DFT results

Compound  System  Method  Remark  Result
uncovered W(110) substrate  one impact of a neutral 25 eV Xe atom, at normal incidence, aiming point 0.1 Å from the highest W atom, line of incidence 0.10 Å from surface W and 1.48 Å from W at a depth of 2.1 Å, substrate at 0 K, depths relative to the highest substrate atom, positive into the substrate  r2SCAN molecular dynamics  one trajectory, not a mean  Ek(slab) after 76.6 fs 13.60 eV; Ek(slab) after 111.5 fs 9.63 eV; Ek(slab) after 147.4 fs 6.85 eV; Ek(slab) after 183.4 fs 5.25 eV; Ek(slab) after 225.4 fs 8.62 eV; Ek(slab) after 393.4 fs 6.51 eV
adsorbate-free Ni (111) facet  C atom (in C2H5S; bonded to 2 H, C and S) of reacted EtSH (split into C2H5S (on Ni) and H (on Ni)), θ = 1.20 nm⁻²  r2SCAN+rVV10  other products may be lower  length of the C–H bond 1.09 Å; C-C bond distance 1.51 Å; length of the C–S bond 1.85 Å; height along the surface normal, measured from the adsorbate-free slab's topmost heavy atom 3.3 Å